Simulation summary

According to r2SCAN, triclinic Ga<sub>3</sub>FeCs<sub>4</sub>S<sub>8</sub> (space group P1) has an E<sub>form</sub> of -1.2 eV atom⁻¹.
According to r2SCAN, chalcopyrite ZnSiAs<sub>2</sub> has a κ<sub>ph</sub>,a (300 K, r2SCAN BTE) of 22.66 W/(m·K), a b-axis lattice thermal conductivity at 300 K from the Boltzmann transport equation with r2SCAN of 22.66 W/(m·K), a r2SCAN BTE lattice thermal conductivity along c at 300 K of 20.84 W/(m·K), a mean free path above which phonons carry half of the heat at 300 K (Boltzmann transport, r²SCAN) of 256.0 nm, an isotopically pure average lattice thermal conductivity at 300 K (r2SCAN, BTE) of 22.94 W/(m·K) and a proportion of heat-carrying phonon scattering due to four-phonon interactions in an r2SCAN BTE calculation at 300 K of 9.5 %. When ZnSiAs2 (I-42d) is measured, the thermal conductivity is 0.14 W/(cm K), or 14 W/(m K) (300 K).
At the r2SCAN level, HfCoGe (space group Pnma) shows a magnetic moment of 0.3 μB/atom.
At the r2SCAN level, orthorhombic ZrGd<sub>2</sub>O<sub>5</sub> (space group Pnma) shows a volume per atom of 15 Å3/atom.
At the Eliashberg theory (on r2SCAN's linear response, with PBEsol's spin-orbit correction) level, PdTe2 (space group P-3m1) shows a ξ<sub>clean</sub> (r²SCAN, incl. spin-orbit coupling correction, if any) of 531 nm, an electron–phonon coupling constant times mean square phonon energy (r2SCAN, including any spin–orbit correction) of 77 meV² and a logarithmic average phonon frequency ω<sub>log</sub> in r2SCAN, including any spin-orbit correction of 9.8 meV.
At the r2SCAN+rVV10 level, monoclinic PdNiLa<sub>3</sub> (space group C2/m) shows an E<sub>form</sub> of -0.4 eV atom⁻¹.
According to r2SCAN, monoclinic CuBaN (space group C2/c) has a magnetic moment of 0.0 μB/atom.
According to r2SCAN, a tetragonal AgLaBa<sub>2</sub>F<sub>8</sub>(111) slab (space group I4/mmm) has a surface energy per unit area of 0.5 J/m^2.
According to optB86b-vdW, rhombohedral Al<sub>2</sub>Li<sub>3</sub> (space group R-3m) has a volume per atom of 16 Å3/atom.
According to r2SCAN, hexagonal GaCd<sub>2</sub>Pd (space group P6<sub>3</sub>/mmc) has a volume per atom of 18 Å3/atom.
At the HSE06 with spin-orbit coupling where it matters, over all directions level, pyroxene-type GaBiO<sub>3</sub> shows an effective mass of electrons of 0.39 mₑ.
According to r2SCAN, orthorhombic CaGe<sub>2</sub>O<sub>5</sub> has a bulk modulus of 167 GPa.
At the r2SCAN+U level, an orthorhombic Mo<sub>2</sub>O<sub>11</sub>P<sub>2</sub>(100) slab (space group Pnma) shows a surface energy per unit area of 0.3 J/m^2.
According to r2SCAN, a monoclinic TiHf<sub>2</sub>O<sub>6</sub>(301) slab (space group C2/c) has a surface energy per unit area of 1.3 J/m^2.
According to strained cells' levels (r2SCAN, without spin-orbit coupling), tetragonal GaInCuAgTe<sub>4</sub> (space group I-4) has a hole deformation potential of 2.4 eV.
At the HSE06 level, LiMn2(PO4)(P2O7) (space group C2) shows a calculated band-gap energy of 2.8 eV.